Q: What does HSE give for monoclinic GaSb3Se3Te3 [#6] (remark: doubtful: so small a gap may close between the k-points)?
A: The calculated E_gap is 0.1 eV.

Task: estimate the MS-B86bl result for SbGa3N3As [Cm].
Answer: calculated E_gap 0.2 eV

Task: estimate the HSE result for Ca2Ag2SeTeF2 [P4mm].
Answer: calculated E_gap 1.7 eV

Q: What does HISS give for cubic Ag3HfS4 [#215]?
A: The calculated E_gap is 0.0 eV.